First-principles data

SrAuBi (space group P63/mmc, No. 194), -0.5% biaxial strain in the (10-10) plane by DFT-HSE06 (remark: doubtful: the step to a band edge, which was taken from another method's bands, may not hold here) → theoretical band gap 0.00 eV
molybdenum(IV) telluride, free-standing 2D crystal, +1% biaxial strain in its plane by DFT (LDA) → theoretical band gap 1.15 eV
ordered Ge0.25Si0.75 (space group C2/m, No. 12), at 3 GPa by HSE06@PBE → theoretical band gap 1.02 eV
Ge4S2SeTe (space group Pm), +2% biaxial strain in the (001) plane by HSE06@PBE → theoretical band gap 1.26 eV
Al2PAs (space group F-43m) by HSE06@PBE → theoretical band gap 2.09 eV
In2Ga4ScAlSe12 (space group P1, No. 1), -1.5% biaxial strain in the (010) plane by PBEsol0 → theoretical band gap 1.97 eV
SnSiO3 (space group R32) by revPBE (remark: doubtful: the gap is so narrow that the bands may be crossed or inverted) → theoretical band gap 0.04 eV
AgLi3H8N4 (space group I-4), on the lattice of NaLi3H8N4 by HSE06@PBE → theoretical band gap 3.11 eV
Sc3InAl3N7 (space group I4mm) by DFT-PBEsol → theoretical band gap 0.18 eV
AgInAsCl (space group I212121, No. 24), -1% biaxial strain in the (001) plane by HSE06@PBE → theoretical band gap 0.82 eV
CdSn5O6 (space group Cmm2, No. 35) by DFT-HSE06 (remark: doubtful: the step to a band edge, which was taken from another method's bands, may not hold here) → theoretical band gap 0.56 eV
cubic cesium lead tribromide (space group Pm-3m, No. 221) by PBEsol0 → theoretical band gap 3.15 eV